AgIn$_{2}$AsS$_{2}$ in #119, Zn at an interstitial site | a hydrogen-like model (on r2SCAN+rVV10's band mass) (remark: a hydrogen-like estimate) | donor CTL below the CB minimum: 0.01 eV | ionisation energy of the defect's deepest level with respect to the closer band edge: 0.04 eV
Si2ON2 in Cmc21, interstitial Ag | r2SCAN, against HSE06's band edges | donor CTL below the CB minimum: 1.66 eV | ionisation energy of the defect's deepest level with respect to the closer band edge: 1.66 eV | defect acceptor level above the valence band edge: 4.95 eV
Bi$_{4}$SiSe$_{7}$ in #164, S-on-Si substitution | r2SCAN+rVV10, against HSE06's band edges | donor CTL below the CB minimum: 0.29 eV | ionisation energy of the defect's deepest level with respect to the closer band edge: 0.29 eV
realgar (As4S4) in P21/c, Si on As's site | r2SCAN+rVV10, against HSE06's band edges | donor CTL below the CB minimum: 1.38 eV | defect acceptor level above the valence band edge: 1.78 eV | ionisation energy of the defect's deepest level with respect to the closer band edge: 1.16 eV